DFT results

crystal; case; functional; remark; result
Ge(100)-(2×1), with one H on each dimer atom; "etch step (*Ge)Ge(OH)3 + H2O(g) → *GeH + Ge(OH)4(g) (H2O breaking the last Ge-Ge back bond; once the site has reacted with 2 H2O), 1.28 nm² cell"; RPBE//r2SCAN+rVV10; r2SCAN+rVV10 missed its lab check on barriers; "activation energy from the adsorbed state 1.58 eV; transition-state energy relative to the separated reactants 1.42 eV"
amorphous SiO2 surface bearing 1.4 free OH groups per square nanometer; "etch step (*O)SiF3 + HF(g) + H2O(g) → *OH + H2O(g) + SiF4(g) (HF breaking the last Si-O back bond, with H2O as the proton's relay; once the site has reacted with 2 HF), at the Si that starts bonded to F at 1.56, F at 1.57, F at 1.58 and O at 1.59 Å, whose 1.59 Å bond breaks, 1.45 nm² cell"; rev-vdW-DF2//r2SCAN+rVV10; "r2SCAN+rVV10 missed its lab check on barriers; a higher saddle may lie on the way; one patch of a glass that a learned potential made; one site of one small amorphous model; the barrier may be largely the molecule's release from another site; the saddle covers only a later part of the step; the surface is metastable, as it has a lower form"; "activation energy from the adsorbed state 1.27 eV; overall E_a (max. rise from any state to a later one, incl. desorption) 1.82 eV"
amorphous Si3N4 functionalized with NH2 (4.3/nm²) and NH (4.3/nm²); "etch step (*N)SiF3 + HF(g) → *NH + SiF4(g) (HF breaking the last Si-N back bond; once the site has reacted with 2 HF; the site also has a dative bond to *NH2), at the Si that starts bonded to F at 1.61, F at 1.61, F at 1.63, N at 1.73 and N at 2.15 Å, whose 1.73 Å bond breaks, 1.16 nm² cell"; HSE06-D3(BJ)//r2SCAN+rVV10; "r2SCAN+rVV10 missed its lab check on barriers; a barrierless path may exist; its edge-sharing tetrahedra may be unusually reactive; one patch of a glass that a learned potential made; one site of one small amorphous model; the saddle covers only part of the step; the surface is metastable, as it has a lower form"; "activation energy from the adsorbed state 1.46 eV; transition-state energy relative to the separated reactants 0.62 eV; reverse activation energy from an intermediate 1.76 eV"
Si(100)-(2×1):F with one F per dimer atom; "etch step (*Si)2(*SiF)SiF → the surface without it + SiF2(g) (SiF2 leaving, with its neighbour's F; biaxially strained by +2%), 1.23 nm² cell"; HSE06-D3(BJ)//r2SCAN+rVV10; "r2SCAN+rVV10 missed its lab check on barriers; for the first to leave a perfect terrace"; "activation barrier 4.78 eV; reverse activation energy from an intermediate 0.55 eV; overall E_a (max. rise from any state to a later one, incl. desorption) 5.23 eV"